{"compound": "CsTiSeS2", "space_group": "P-1", "system": "(110) surface, 10.3 Å film", "method": "LDA", "ionisation energy [eV]": 4.0}
{"compound": "WMo5N6", "space_group": "R32", "system": "Sb substituting for Mo (site 1 of 3), 1 in 20", "method": "PET-MAD-S 1.6 (machine-learned potential)", "ΔE_sub [eV]": 3.5}
{"compound": "IrLa2O2P2Ru", "space_group": "P-4m2", "system": "Ru_Ir^{0}, 32 atoms per supercell", "method": "PBEsol+DMFT", "largest long-lived d-shell local moment in the paramagnetic state [Bohr magnetons]": 0.075, "maximum equal-time d-shell moment [Bohr magnetons]": 1.443}
{"compound": "Ti4AlC2S", "space_group": "P-6m2", "system": "neutral Ti vacancy (site 1 of 2), 32-atom cell, from the pure elements", "method": "rev-vdW-DF2", "remark": "doubtful: it includes the strain energy of another functional's geometry", "energy of formation [eV]": 4.9}
{"compound": "Cd3MgO6Zn2", "space_group": "Cm", "system": "H_i^{0}, 24 atoms per supercell", "method": "r2SCAN+D4", "calculated largest gap near EF [eV]": 0.497, "calculated HOMO-LUMO gap [eV]": 0.000}
{"compound": "Cu2HgSeSiTe3", "space_group": "Cm", "method": "HSE06", "calculated energy gap [eV]": 0.8}
{"compound": "I6InY", "system": "Y_In^{0} in a sheet, 32 atoms per supercell", "method": "HSE06", "E_vac − E_CBM [eV]": 4.4}
{"compound": "S10Sn4Zr", "space_group": "C2/m", "system": "isolated sheet, 2-layer-thick film", "method": "HSE06+D3(BJ)", "E_vac − E_CBM [eV]": 5.5}
{"compound": "Au5Ag2Al", "space_group": "Pbam", "system": "(100) surface, 5.6 Å film", "method": "EAM (force field)", "γ_surf [J/m^2]": 1.2}
{"compound": "Sr2ZnGa3Al4", "space_group": "P-4m2", "method": "r2SCAN", "unit cell dimension a [Å]": 4.368, "c [Å]": 10.99}
{"compound": "CrMo2N6W2Zr", "space_group": "P312", "method": "MS-PBEl", "remark": "doubtful: the cell and its end members may not have kept one structure", "mixing energy relative to ZrW2Mo3N6 and ZrW2Cr3N6 in the P312 structure [meV atom⁻¹]": 29.04}
{"compound": "C3HfTaV", "space_group": "P3m1", "method": "PBEsol", "DOS within ~0.4 eV of EF [states/eV per atom]": 0.320}
{"compound": "Al4As4SeZn", "space_group": "R3m", "method": "sX-LDA", "calculated energy gap [eV]": 1.9}
{"compound": "HfPtNiZn", "space_group": "F-43m", "system": "Ti substituting for Hf, 25% Ti", "method": "PBEsol+DMFT", "largest long-lived d-shell local moment in the paramagnetic state [Bohr magnetons]": 0.150, "maximum equal-time d-shell moment [Bohr magnetons]": 1.587}
{"compound": "ordered Cd0.75Hg0.25Se", "space_group": "Pmn21", "system": "Bi_Se (site 1 of 3), 1/16 substitution", "method": "PBEsol", "ΔE_sub [eV]": 2.3}
{"compound": "ordered BaSe0.5Te0.5", "space_group": "Pmmn", "system": "(001) slab, 9.6 Å thick film", "method": "HSEsol", "ionisation energy [eV]": 4.6}
{"compound": "RuCoSi2", "space_group": "P21", "method": "LDA", "DOS within ~0.2 eV of EF [states/eV per atom]": 0.791, "largest single-site spin moment (m_max) [Bohr magnetons]": 0.000}
{"compound": "CuGa2Ti6", "space_group": "P-62m", "method": "HSEsol", "DOS within ~0.2 eV of EF [states/eV per atom]": 0.678}
{"compound": "La3Y2Au3", "space_group": "Immm", "method": "HSE06", "remark": "doubtful: it includes the strain energy of another functional's geometry", "heat of formation [eV per atom]": -0.6}
{"compound": "Ag4Al3Cu", "space_group": "P2/m", "system": "(110) slab, 4.9 Å thick film", "method": "PBEsol", "remark": "doubtful: the cells may differ in a second way, such as a distortion that only some of them made, so their differences needn't come from the stated change", "γ_surf [J/m^2]": 0.9}
{"compound": "VW", "system": "(001) surface slab, thickness ≈ 9 Å, indexed as {110} in the underlying cubic cell, Cr substituted for the outermost V", "method": "MS-PBEl", "DOS within ~0.2 eV of EF [states/eV per atom]": 0.774}
{"compound": "CdSnGe2O6", "space_group": "C2/c", "system": "(010) surface, 10.0 Å film", "method": "LDA", "remark": "doubtful: it includes the strain energy of another functional's geometry", "γ_surf [J/m^2]": 0.6}
{"compound": "BrTe2Tl5", "space_group": "I4/mcm", "system": "Va_Tl^{0} (6-fold site), 32 atoms per supercell", "method": "HSE06", "calculated largest gap near EF [eV]": 0.680, "calculated HOMO-LUMO gap [eV]": 0.000}
{"compound": "ordered GaP0.6Sb0.4", "space_group": "Imm2", "system": "(100) slab, 8.1 Å thick film", "method": "HSE06", "calculated energy gap [eV]": 1.6}